First-principles data

- ordered Hf$_{0.5}$Zr$_{0.5}$O$_{2}$ (space group I4$_{1}$md, tetragonal), neutral oxygen vacancy (site 3 of 5), 48-site supercell: PBE0-1/3 calculated widest gap near the Fermi level 3.590 eV, calculated gap between filled and empty levels 3.417 eV
- wurtzite zinc sulfide (space group P6$_{3}$mc, hexagonal), rhodium substitutional on zinc, 1-in-18 replacement: DFT-LDA calculated gap between filled and empty levels 0.402 eV